First-principles data

## the reaction CH2NH2* → CH2NH* + H* on Si-terminated C54-TiSi2(111)
RPBE//rev-vdW-DF2 results
remark: not checked against measurements
surface reaction energy ΔE, each adsorbate in its own cell: -0.04 eV

## H + SiH4 → H2 + SiH3 (abstraction, gas phase)
ωB97X-D3(BJ) results
298 K reaction entropy at 1 bar: 28.4 J/(mol K)
change in zero-point energy on reaction: 0.0 kJ mol⁻¹

## P42/nmc tetragonal Hf0.5Zr0.5O2 containing 6.25% aluminum and 6.25% tantalum on the metal sites, clamped to the polar phase's (001) plane at +2% biaxial strain, in its own lowest orientation, one quasi-random Hf14Zr14Al2Ta2O64 cell
r2SCAN+rVV10 results
remark: the tetragonal cell is distorted, and is tetragonal only on average
effective coordination number of Ta: 5.6
mean bond length of tantalum atoms: 1.997 Å
effective coordination number of O: 2.9
mean bond length of oxygen atoms: 2.088 Å

## a free-standing (-201) film of 2 cation layers cut from β (C2/m) Ga2O3, indexed on a 12.2 × 3.0 × 5.8 Å cell, bare
r2SCAN+rVV10 results
remark: not checked against measurements; the film left that phase as it relaxed, and what it became depends on the search
mean d(M–O_3c) on the lower-E_vac face: 1.92 Å
average QTAIM atomic charge of O coordinated to 3 cations at the surface with the lower vacuum level: -1.27 e

## gas-phase insertion reaction of SiCl2 with HfI4 giving Hf(SiCl2I)I3
CCSD(T)//ωB97X-D3(BJ) results
remark: the same calculation in ωB97M-V missed its lab check on transition metals' reaction enthalpies; the bond is only partly broken in the product
reaction enthalpy ΔHr (298 K): -59.1 kJ mol⁻¹

## non-crystalline HfO2 with 6.7 surface OH groups per square nanometer, reaction [C5H7O2]* + Hf(MeCp)2Me(OMe) → Me* + [C5H7O2]Hf(MeCp)2(OMe)* (Hf(MeCp)2Me(OMe) = methoxo(methyl)bis(methylcyclopentadienyl)hafnium) at a full inhibitor layer of acetylacetone (enol) (bound by Hacac + OH* → C5H7O2* + H2O; 3.3 per nm²), 1.19 nm² cell
r2SCAN+rVV10 results
remark: not checked against measurements; an unconfirmed saddle; one patch of a glass that a learned potential made
ETS relative to the separated reactants: 1.35 eV
energy barrier with respect to the adsorbed state: 2.09 eV

## 2H-MoSe2, substitutional P on the Mo site, in the growth that favours it most, with chemical potentials relative to the elements of -0.17 eV for P and -2.26 eV for Mo
r2SCAN+rVV10 with HSE06 band edges results
remark: not checked against measurements
formation energy at the VBM for charge state 0: 2.49 eV
formation energy at the VBM for charge state -1: 3.00 eV
formation energy at the VBM for charge state -2: 4.43 eV
formation energy at the VBM for charge state -3: 6.23 eV
midgap formation energy: 2.31 eV

## polar orthorhombic (Pca21) HfO2 with Y on 12.5% of the cation sites and Ta on 12.5% of the cation sites, stress-free, one quasi-random Hf24Y4Ta4O64 cell, uniform polarization reversal with oxygen crossing the cation planes, through Pbcm
r2SCAN+rVV10 results
remark: this method missed its lab check; real films switch at far lower fields
intrinsic Ec from the steepest slope of the path (forward): 17.1 MV/cm
homogeneous-switching coercive field from the path's steepest slope, backward: 17.7 MV/cm

## excess Co atom in non-crystalline HfO2, charge 0, mean over cells
DFT (r2SCAN) results
remark: a learned potential made the glass
Co Bader charge, transition-state configuration of migration: 0.37 e
M_tot (migration transition state): 1 μ_B
shortest interatomic distance to Co at the migration transition state: 1.93 Å
transition-state strain energy of the glass matrix for migration: 1.05 eV

## amorphous Ga-Zn-O with Ga:Zn = 1:2, Ga atom (bonded to 4 O; 3.12 Å from the defect) at an O vacancy (charge +2; the missing O was bonded to 1 Ga and 2 Zn; nearest metals Zn at 2.5 Å, Zn at 2.5 Å, Ga at 2.9 Å, Ga at 3.1 Å and Ga at 3.4 Å)
HSE06 on r2SCAN geometries results
remark: such values missed their lab check; a learned potential made the glass; includes a lasting rearrangement of the glass
⁷¹Ga quadrupolar coupling constant C_Q: 25.3 MHz

## D023 HfAl3
optB88-vdW//rev-vdW-DF2 results
remark: not checked against measurements
ΔfG at T = 200 °C within the harmonic approximation: -0.375 eV atom⁻¹
ΔfG at T = 300 °C within the harmonic approximation: -0.369 eV atom⁻¹
ΔfG at T = 400 °C within the harmonic approximation: -0.364 eV atom⁻¹

## amorphous Ga-Zn-O with Ga:Zn = 1:5, Zn atom (neighbours O at 1.89, 1.95 and 2.01 Å; H at 1.64 Å; nearest metal Zn at 3.06 Å; 1.64 Å from the defect) at interstitial H (charge -1; as H on metal; nearest metals Zn at 1.6 Å, Zn at 1.8 Å, Zn at 1.9 Å, Zn at 3.3 Å and Zn at 3.4 Å)
DFT (r2SCAN) results
remark: not checked against measurements; a learned potential made the glass; usually not the lowest form at this charge; without the cell's charged background, about 0.2 eV higher per unit of positive charge; with the core hole its sign may differ
initial-state chemical shift of the Zn 1s binding energy from its mean in the defect-free film: 0.21 eV
initial-state Zn 1s core-level binding energy shift relative to the same atom in the defect-free structure: 0.04 eV

## surface reaction N2H4(ads) + O(ads) → NH2NH(ads) + OH(ads) on Mo(110)
harmonic transition-state theory on RPBE//rev-vdW-DF2 results
remark: the barrier may be too low, as DFT didn't follow the whole path
log10 k_fwd (s⁻¹ per site, unit coverages) at 200 °C: 6.3
log10 k_fwd (s⁻¹ per site, unit coverages) at 300 °C: 7.4
log10 k_fwd (s⁻¹ per site, unit coverages) at 400 °C: 8.2
log10 of the backward rate constant in site⁻¹ s⁻¹ at 300 °C and unit coverages: 7.4

## P42/nmc tetragonal Hf0.5Zr0.5O2 containing 12.5% lanthanum and 6.25% tungsten on the metal sites, stress-free, one quasi-random Hf13Zr13La4W2O64 cell
r2SCAN+rVV10 results
remark: the tetragonal cell is distorted, and is tetragonal only on average
Bader charge of La (average): 2.16 e
Bader charge of Hf (average): 2.72 e
Bader charge of Zr (average): 2.69 e
Bader charge of W (average): 3.15 e
Bader charge of O (average): -1.33 e

## P21/c monoclinic phase of Hf0.5Zr0.5O2 with Ba dopants at 3.12% of cation sites and charge-neutralizing O vacancies at 1.56% of sites, clamped to the polar phase's (001) plane at +3% biaxial strain, in its own lowest orientation, one quasi-random Zr16Hf15BaO63 cell
DFT (r2SCAN) results
remark: not checked against measurements
short lattice constant of the pseudocubic cell: 5.123 Å
pseudocubic lattice parameter bpc, with apc ≤ bpc ≤ cpc: 5.206 Å
longest pseudocubic lattice parameter: 5.447 Å

## near-interface Si dangling bond with one O and two Si back-bonds at SiO2-covered Si0.75Ge0.25(001) strained to Si, 0.7 Å into the Si0.75Ge0.25 from interface 2, total charge 0, reaction: Si• + H2O → Si-OH + H
LC-ωPBE results
remark: one path at one site in one model; the released atom ends up bonded, not free; an end point may not be fully relaxed; the path dips below its start; not checked against measurements
EIS relative to neutral DB + H2O(g): 1.03 eV

## C-doped GaAs (F-43m, 3.4×10²⁰ cm⁻³, 1.56% of As sites substituted), periodic array of neutral dopants, at the undoped r2SCAN lattice, no spin-orbit coupling
DFT (r2SCAN) results
remark: not checked against measurements
height of the valence-band maximum (VBM) above the Fermi energy: 0.138 eV
E_CBM − EF: 0.983 eV

## B20-CoSi(001)/C (7.8 nm⁻²)/B20-CoSi(001) structure, listed from the bottom up, close-packed rows parallel
DFT (r2SCAN) results
remark: this method missed its lab check; an idealized interface; a lower structure may exist
work of separation W_sep at the weakest plane: 2.78 J/m^2

## pristine Ru(0001), surface Ru atom (bonded to H and 9 Ru, and to 2 C of the adsorbate; 0.1 Å above the adsorbate-free surface's top heavy atom) beside intact adsorbed 3-hexyne, coverage 0.99 per nm²
r2SCAN+rVV10 results
d(Ru–H): 2.07 Å
smallest bonded Ru–Ru distance: 2.61 Å
maximum Ru–Ru bond length: 2.81 Å
d_min(Ru_surf–C_ads): 2.22 Å
distance from Ru to its farthest bonded C neighbour in the adsorbate: 2.57 Å

## V_O + 2 H near the a-Al2O3/a-InGaZnO4 interface, 0.4 Å into the amorphous Al2O3 from interface 2
hybrid DFT (HSE06) results
remark: one site in one model
total spin moment in charge state +1: 1 μ_B
largest atomic Hirshfeld spin population, on In, charge state +1: 0.38 μ_B

## gas-phase ion-pair formation e⁻ + ZrCl2(OtBu) → ZrCl2⁻ + OtBu⁺ (rearranged) + e⁻
PBE0-D3(BJ)//ωB97X-D3(BJ) results
remark: not checked against measurements
thermochemical threshold at 0 K: 9.89 eV

## BaCuBi (P63/mmc), r2SCAN structure
LAK results
remark: without dispersion, so weakly bound layers or chains may lie too far apart; its Fermi surface is small, so slight doping could change this greatly; it has a gap, or nearly one, in some functional, so may be no metal
ballistic conductance per unit area across the (0001) plane: 0.00368 ×10¹⁵ S/m²
ballistic conductance per unit area across the (10-10) plane: 0.00650 ×10¹⁵ S/m²
ballistic conductance per unit area across the (11-20) plane: 0.00653 ×10¹⁵ S/m²
ballistic conductance per unit area across the (10-11) plane: 0.00619 ×10¹⁵ S/m²

## amorphous SiO2 with 4.1 OH per nm², reaction O-H* + MoO2Cl2 → O-MoO2Cl* + HCl at a full inhibitor layer of 2,2,6,6-tetramethyl-3,5-heptanedione (enol) (bound by Hthd + OH* → C11H19O2* + H2O; 1.4 per nm²), 1.45 nm² cell, gas at 10 Pa
transition-state theory on HSE06-D3(BJ)//r2SCAN+rVV10 results
remark: not checked against measurements; one patch of a glass that a learned potential made; the reference layer relaxed to a lower form; the slab has a lower form; with estimated vibrations
Arrhenius Ea of the reaction from the adsorbed state at 400 °C: 0.88 eV
lg(k/s⁻¹) for the reaction starting from the adsorbed state, 400 °C: 6.7
log10 of the reverse rate constant in s⁻¹ at 400 °C: 10.1
log10 of the reactive sticking probability at 400 °C: -5.6

## two-atom system of uncharged Ni and Zn in free space, lowest electronic state found, head-on collision, by centre-of-mass energy
scalar-relativistic ωB97M-V results
remark: not checked against measurements
distance of closest approach r0 at E = 1000 eV: 0.538 Å
distance of closest approach r0 at E = 3000 eV: 0.3833 Å

## Al→Ru substitution (Al in place of Ru) at the Σ3 (111)[1-10] symmetric tilt GB in CsCl-structure RuAl, one antisite atom per 0.62 nm²
RPBE results
remark: not checked against measurements; the fracture surfaces are metastable
change in interfacial cohesion per antisite atom from the Rice-Wang thermodynamic model (negative = embrittling), antisite atom relaxed to its most stable site on either fracture surface: -1.74 eV

## amorphous mixed oxide of indium, gallium and zinc in the atomic proportions 4:2:3, Ga atom (bonded to 4 O; 2.62 Å from the defect) at interstitial H (charge +1; as a hydroxyl; nearest metals Zn at 2.4 Å, Zn at 2.5 Å, Ga at 2.6 Å, In at 2.7 Å and In at 2.8 Å)
HSE06 on r2SCAN geometries results
remark: such values missed their lab check; a learned potential made the glass
⁷¹Ga quadrupolar coupling constant C_Q: 10.2 MHz

## In2O3 (amorphous), In atom (bonded to 5 O and 1 H; to 5 O without the defect; 2.34 Å from the defect) at an O vacancy holding one H (charge +1; as H on metal; the missing O was bonded to 3 In; nearest metals In at 2.3 Å, In at 2.7 Å, In at 2.8 Å, In at 2.8 Å and In at 3.6 Å)
LAK on r2SCAN geometries results
remark: such values missed their lab check, which had only other elements; a learned potential made the glass
¹¹⁵In quadrupolar coupling constant C_Q: 215 MHz

## a free-standing (001) film of 6 cation layers cut from monoclinic (P21/c) Hf0.5Zr0.5O2, Hf and Zr in alternate planes, at +1.5% biaxial strain, bare
one-shot HSE06 on r2SCAN+rVV10 orbitals and geometries results
remark: not checked against measurements; the k-mesh can miss a band edge
electron affinity Eea of the termination with the higher vacuum energy, using the bulk conduction band edge: 2.88 eV
electron affinity (EA) based on the bulk conduction band edge, on the side where the vacuum level is lower: 2.80 eV

## formation of TiCl3* and C2H6* from Ti(C2H5)Cl3* and H* on Al-terminated γ-TiAl(110)
r2SCAN+rVV10//rev-vdW-DF2 results
remark: the same calculation in rev-vdW-DF2 missed its lab check; a much lower path may exist; the slab's lower magnetic state isn't used
activation barrier with respect to the separately adsorbed reactants: 1.40 eV

## CH3C(CH2)NH2(a) → CH3C(CH2)NH(a) + H(a) on the Cu(111) facet
harmonic transition-state theory on optB88-vdW//rev-vdW-DF2 results
remark: the same calculation in rev-vdW-DF2 missed its lab check on barriers
log10 k_fwd (s⁻¹) at 200 °C: 1.3
log10 k_fwd (s⁻¹) at 300 °C: 3.3
log10 k_fwd (s⁻¹) at 400 °C: 4.7
log10 of the backward rate constant in site⁻¹ s⁻¹ at 300 °C and unit coverages: 5.7
log10 of the reaction probability per incident gas molecule at 300 °C: -5.8

## gas-phase ion-pair formation e⁻ + TaO(OMe) → Ta(OMe)⁺ + O⁻ + e⁻
r2SCAN-D4//ωB97X-D3(BJ) results
remark: not checked against measurements; a ground state's spin is unsure
thermochemical threshold at 0 K: 13.23 eV

## the aqueous oxidation of the Si-Si bond of SiHF-Si on an edge of a ten-atom cage cut from silicon and capped with H, as on a (100) face (a cluster model of silicon) by peracetic acid, 3 further explicit waters, etchant at 1 mol/L, multistep oxidation
ωB97M-V/C-PCM//B3LYP-D4 results
remark: this method missed its lab check; in ωB97M-V/SMD it lies below a neighboring minimum, so is no barrier from that side
activation free energy ΔG‡ from the isolated reactants to TS1 at 25 °C (H transfer with formation of the Si-O bond): 43.7 kJ mol⁻¹